Calculated properties

formula, symmetry, system, functional, remark, result
"In-Ga-Zn oxide (amorphous, 3:1:1 metal atomic ratio)", -, "O atom (bonded to 3 In and 1 Ga; to 2 In and 1 Ga without the defect; 1.89 Å from the defect) at an O vacancy holding one H (charge -1; as H on metal; the missing O was bonded to 2 In and 1 Ga; nearest metals In at 2.0 Å, Ga at 2.2 Å, In at 2.3 Å, In at 3.4 Å and Ga at 3.6 Å)", r²SCAN, "such values missed their lab check; a learned potential made the glass; metals trap two of the electrons, and in HSE06 such forms are almost never as stable as charge +1", ¹⁷O quadrupole coupling constant (C_Q) -3.21 MHz; ηQ 0.83
monoclinic hafnium(IV) oxide, "P21/c, No. 14", "(S_O–Ba_Hf) defect complex, charge -1, spin 1/2, on the O site with 3 Hf at a mean 2.08 Å, about C1 symmetry, nucleus: S with 2 O at 2.31 to 2.54 Å, 3 Hf at 2.45 to 2.71 Å and 1 Ba at 2.97 Å, part of the defect and with the most spin", DD-PBE0 on HSE06 geometries, this charge is never the stable one, ³³S nuclear quadrupole coupling constant -29.9 MHz; Voronoi spin population of the atom 0.563 electrons
α-cristobalite SiO2(101) with 4.9 single silanols per nm², -, "band of the O-H stretch of weakly hydrogen-bonded OH bonded to Si (one mode per cell) at the reacting site before the step O-SiMe3* + SiH2Cl2 → O-SiH2Cl* + SiMe3Cl (earlier: SiMe3(NMe2) binds at O-H and loses NMe2 as HNMe2), 1.6 nm² cell", GGA-PBEsol, "not checked against measurements; rough, from few k-points", "absolute IR intensity A per cell (E ∥ surface, both directions summed) 510 km/mol"
WC, P-6m2, "(01-12) surface, WC-type structure, 16.1 Å slab, relaxed in the 1×1 cell, cut between atomic planes 0.41 Å apart, with C outermost on one side and W on the other, on the side cut with W outermost, for the outermost W atom", r²SCAN, r2SCAN probably overstates the clean faces' magnetism, vertical shift from the bulk lattice site (positive towards the vacuum) -0.15 Å; in-plane shift Δr∥ from the bulk lattice site 0.03 Å; Bader effective charge Q 0.84 e; shortest tungsten-carbon distance 2.047 Å; magnetic moment on the atom 0.43 Bohr magnetons
SiCl4* → SiCl3* + Cl* on Co/Si-terminated CoSi(100) with 3.4 preadsorbed CO per nm², -, supercell area of 1.17 nm², harmonic transition-state theory on r2SCAN+rVV10//rev-vdW-DF2, "the same calculation in rev-vdW-DF2 missed its lab check on clean surfaces' barriers; DFT didn't follow the whole path; the slab's lower magnetic state isn't used; may be too fast, as any rise to the separated fragments isn't counted", log10 kf(200 °C) in s⁻¹ 6.8; log10 kf(300 °C) in s⁻¹ 7.8; log10 kf(400 °C) in s⁻¹ 8.5
Ti diffusion along the Σ5 (310)[001] symmetric tilt grain boundary in fcc Ir, -, -, RPBE, the same calculation in r2SCAN missed its lab check; may depend on the cell's width, "Q ∥ [1-30] (incl. any defect formation) 2.33 eV; minimum activation energy over directions, referenced to bulk diffusion -1.89 eV; lowest grain-boundary diffusion activation energy relative to bulk, including the segregation energy -2.10 eV"
"TaN(100) (cubic, clean, distorted)", -, "Si atom (in ClSi; bonded to Cl, and to 2 N of the surface) of reacted SiCl2 (split into ClSi (on N and Ta) and Cl (on Ta)), surface coverage 0.65 nm⁻²", r2SCAN ΔSCF on r2SCAN+rVV10 geometries, "its lab check passed, but had no case like this; the thin slab distorts; the surface is metastable, as it has a lower form; includes a rearrangement of the slab; the slab is probably too thin, so it may be 0.4 eV off; other products may be lower", "Si 2p3/2 binding energy (referenced to the Fermi level, calibrated to one measured line) 100.51 eV"
the reactant complex of the gas-phase protolysis Ir(acac)(cod) + CH3CH(CH3)OH → Ir(CH3CH(CH3)O)(cod) + Hacac, -, "singlet; Hacac: acetylacetone (enol), acac: acetylacetonate, cod: 1,5-cyclooctadiene", r2SCAN-D4//ωB97X-D3(BJ), not checked against measurements, relative enthalpy at 298 K (vs. separated reactants) -32.4 kJ mol⁻¹
amorphous gallium-zinc oxide (1:1 Ga:Zn), -, "O atom (bonded to 3 Ga at 1.86 to 1.99 Å), melt-quench model no. 6, without defects", LAK on r2SCAN geometries, such values missed their lab check; a learned potential made the glass, ¹⁷O quadrupole coupling constant (C_Q) 5.33 MHz
bilayer of GaSe-type GaInSe2 (Se-Ga-In-Se from the bottom) on SnSe2 midway between AbC AbbA and AbC BccB stacking, -, "site order bottom to top, uppercase = anion, coherently strained layers", r2SCAN+rVV10, not checked against measurements, energy relative to AbC AbbA stacking 18.48 meV per unit cell; interlayer spacing d (between the facing atomic planes) 3.311 Å; dipole potential step (upper vacuum relative to lower vacuum) -212.0 mV
metallic silver (Ag), -, "vacancy-mediated tin diffusion on the silver sublattice, path: the lowest for long-range travel", r²SCAN, -, diffusion barrier 0.66 eV
"In-Ga-Zn oxide (amorphous, 2:3:1 metal atomic ratio)", -, "O atom (bonded to 2 Ga and 1 Zn; 1.99 Å from the defect) at interstitial H (charge -1; as a hydroxyl; nearest metals Zn at 2.3 Å, Zn at 2.4 Å, Ga at 2.5 Å, Ga at 2.6 Å and Zn at 2.7 Å)", r²SCAN, "not checked against measurements; a learned potential made the glass; metals trap two of the electrons, and in HSE06 such forms are almost never as stable as charge +1; without the cell's charged background, about 0.2 eV higher per unit of positive charge; with the core hole its sign may differ", "O 1s binding energy shift without final-state effects, relative to the O average in the defect-free film -0.18 eV; initial-state oxygen 1s core-electron binding energy minus that of the same atom without the defect -0.19 eV"
zinc-blende ZnS, F-43m, "Mg migration by the interstitial mechanism, path: the lowest for long-range travel, charge +2", GGA-PBEsol, a rival form or path lies close; not checked against measurements, "lowest principal value of the elastic dipole difference, saddle point minus orientation-averaged ground state (positive = expansive) -2.5 eV; middle principal value of the elastic dipole difference between the transition state and the orientational average of the ground state, positive for expansion 2.6 eV; max. principal value of the migration dipole tensor, transition state minus orientational average of the ground state (> 0 for expansion) 2.6 eV"
H-doped cubic SrTiO3 (Pm-3m) with 2.08% of the O sites substituted (1.0×10²¹ cm⁻³), -, "neutral dopants in a periodic supercell, undoped r2SCAN lattice parameters, without SOC", TASK on r2SCAN geometries, not checked against measurements, εF − εc for the undoped host with a jellium background at matched electron concentration 0.140 eV
vanadium(IV) carbide (VC), "Fm-3m, No. 225", "tensile loading in the [111] direction, uniaxial stress state", r²SCAN, "run without spin, though a magnetic state lies lower at the highest stress; past the first instability in r2SCAN", V-C bond length (most elongated bond of this type) under a tensile strain of 10% 2.118 Å; V-C bond length (most elongated bond of this type) under a tensile strain of 12.5% 2.131 Å; V-C bond length (most elongated bond of this type) under a tensile strain of 15% 2.145 Å; V-C bond length (most elongated bond of this type) under a tensile strain of 17.5% 2.159 Å; V-C bond length (most elongated bond of this type) under a tensile strain of 20% 2.172 Å; V-C bond length (most elongated bond of this type) under a tensile strain of 22.5% 2.184 Å
the aqueous cleavage of the Ge-O bond of Ge(GeH3)3-OGeH3 (a cluster model of germanium's native oxide) by H3PO4, -, "3 further explicit waters, etchant at 1 mol/L, associative path", ωB97M-V/SMD//B3LYP-D4, this method missed its lab check; the change with temperature is unreliable, Gibbs free energy of activation ΔG‡ at 80 °C for the greatest climb from the reactants or any previously reached minimum 63.0 kJ mol⁻¹; log10 of the pseudo-first-order Eyring rate constant per bond in s⁻¹ at 80 °C and 1 mol/L etchant 3.5; Gibbs free energy of activation ΔG‡ at 160 °C for the greatest climb from the reactants or any previously reached minimum 78.7 kJ mol⁻¹; log10 of the pseudo-first-order Eyring rate constant per bond in s⁻¹ at 160 °C and 1 mol/L etchant 3.5
"In-Ga-Zn oxide (amorphous, 1:3:2 metal atomic ratio)", -, "O atom (bonded to 2 Ga and 1 Zn; 2.81 Å from the defect) at an O vacancy with one H 3.9 Å away (charge -1; as H on metal; the missing O was bonded to 2 Ga and 1 Zn; the metals nearest to the vacant site are Zn at 1.2 Å, Ga at 1.8 Å, Ga at 2.2 Å, Zn at 3.1 Å and Zn at 3.6 Å)", LAK on r2SCAN geometries, "such values missed their lab check; a learned potential made the glass; metals trap two of the electrons, and in HSE06 such forms are almost never as stable as charge +1; includes a lasting rearrangement of the glass", ¹⁷O quadrupole coupling constant (C_Q) 5.62 MHz
"4H-SiC(11-20), clean before adsorbing 0.9 S nm⁻²", -, "removal of one surface atom as Si(g), 1.07 nm² supercell", rev-vdW-DF2//r2SCAN+rVV10, not checked against measurements; an upper bound, "energy of removal at the most favourable site found, using surface ligands where any are needed 7.41 eV"
Re_Zr substitutional defect in amorphous Ru50Zr50, -, averaged over sites, PBEsol on r2SCAN geometries, not checked against measurements; a learned potential made the glass; only 1 site gave a value, energy of substitution with Re and Zr chemical potentials taken from the bulk elements 1.98 eV
an In dangling bond (backed by two P and one O) near the interface of Al2O3 on In-terminated InP(001), -, "0.5 Å into the InP from interface 1, the upper cation-terminated (001) face of InP against Al2O3, total charge +1, reaction: In-H → bare In + H in a nearby bond", HISS, one path at one site in one model; the bonds that change differ from those named; not checked against measurements, ETS relative to neutral passivated site + hole at InP VBM 0.31 eV; final-state total energy relative to the neutral passivated site plus a hole at the InP valence-band edge -0.45 eV
bimolecular gas-phase abstraction step O + Nb(CH3)3Cl2 → Nb(CH2)(CH3)2Cl2 + OH, -, -, ωB97M-V//ωB97X-D3(BJ), this method missed its lab check on activation energies, "enthalpy of activation at 298 K (triplet pathway, from separated reactants) 14.0 kJ mol⁻¹"
H-terminated Ge(110) (one H per surface Ge atom), -, "etch step (*Ge)(*GeH)2GeCl + HCl(g) → (*GeH)2GeCl2 + *GeH (HCl breaking the Ge-Ge back bond), cell area 1.36 nm²", transition-state theory on HSE06-D3(BJ)//r2SCAN+rVV10, r2SCAN+rVV10 missed its lab check on barriers, "log₁₀[r(1 Torr, 25 °C)/s⁻¹] for reaction from the gas phase (r per free site) -26.1; log₁₀[r(1 Torr, 250 °C)/s⁻¹] for reaction from the gas phase (r per free site) -13.3; log₁₀[r(1 Torr, 600 °C)/s⁻¹] for reaction from the gas phase (r per free site) -6.4; log₁₀ of the surface reaction rate constant k (s⁻¹) from the adsorbed state at 25 °C -20.6; log₁₀ of the surface reaction rate constant k (s⁻¹) from the adsorbed state at 250 °C -6.5"
amorphous SiBCN with 8% H (modelled as Si28B24N54C8H10), -, "reaction B-C + CH3OH → B-OCH3 + H-C of one molecule with one B-C bond, at one 1.6 Å bond picked as typical, with the attacked B bonded to 2 N and 1 C, and the leaving C to 2 B and 2 Si at angles of 92°, 118° and 121° to the bond", r2SCAN+rVV10, this method missed its lab check on reaction energies; the glass is a bond-switching model; this glass's gap and easiest reactions may be those of defects, reaction energy relative to the gas-phase molecule and the pristine glass (negative = exothermic) 1.33 eV
Cu(100) (clean surface), -, "C atom (in C5H5; bonded to H and 2 C, and to 2 Cu of the surface) of reacted MgCp2 (split into C5H5Mg (on Cu) and C5H5 (on Cu)), surface coverage 0.99 nm⁻²", PBEsol ΔSCF on r2SCAN+rVV10 geometries, not checked against measurements; other products may be lower, "core-level C 1s binding-energy shift (relative to C bonded to H, 2 C and Mg in gaseous MgCp2, after adding the adsorbate-free surface's work function) -1.06 eV"